[PBEsol ΔSCF on r2SCAN+rVV10 geometries] non-crystalline SiO2 carrying 4.1 Si-CH3 terminations per nm² of surface, C atom (in CH3; bonded to 3 H, and to Si of the surface) of reacted GaMe3 (split into C2H6Ga (on O) and CH3 (on Si)), coverage 0.69 × 10¹⁴ cm⁻² (remark: its lab check passed, but had no case like this; one small patch, and a learned potential made the glass; other products may be lower): EB(C 1s) (adsorbate-free surface E_vac = 0, calibrated to one experimental line) = 289.27 eV